{"compound": "Ag₃SbO₄", "space_group": "P4₁", "system": "element: Ag", "method": "r2SCAN meta-GGA", "lowest r2SCAN phonon frequency among zone-center optical and cell-doubling modes [cm^-1]": 11}